* Sr2ScIrO6 (space group P21/c): r2SCAN atomic volume 12.7 Å³/atom
* Li12Cu5Al3 (space group P4mm), no spin: PBE atomic volume 16.0 Å³/atom